First-principles data

ωB97M-V/SMD//B3LYP-D4 with no outer waters and a literature proton hydration energy predicts that the aqueous half-reaction [MoOF(OH)2(H2O)2] + e⁻ ⇌ [MoF(OH)4(H2O)]⁻ (remark: this method missed its lab check; the method's mean absolute error on like measurements is 0.49 V) has a standard-state reduction potential referenced to SHE of -0.60 V. RPBE//rev-vdW-DF2 gives the bond scission of adsorbed CH$_3$CH(CH$_3$)NCH$_2$ that gives CH$_3$CH(CH$_3$)NCH* and H* on nickel (111) an activation energy (E$_a$) relative to the adsorbed reactant state of 0.27 eV and a transition-state energy referenced to the vapor-phase reactant of 0.16 eV.